{"formula": "ordered Mo0.75W0.25S2", "case": "two-dimensional crystal", "xc": "GFN1-xTB (tight binding)", "remark": "doubtful: the cell and its end members may not have kept one structure", "mixing energy relative to isostructural MoS2 and WS2 sheets [meV/atom]": -3.985}
{"formula": "ordered Mo0.25W0.75S2", "case": "two-dimensional crystal", "xc": "PET-OMAD-S+D3(BJ) (machine-learned potential)", "remark": "doubtful: the cell and its end members may not have kept one structure", "mixing energy relative to isostructural MoS2 and WS2 sheets [meV/atom]": -2.556}
{"formula": "ordered Mo0.5W0.5S2", "case": "two-dimensional crystal", "xc": "GFN1-xTB (tight binding)", "remark": "doubtful: the cell and its end members may not have kept one structure", "mixing energy relative to isostructural MoS2 and WS2 sheets [meV/atom]": -4.236}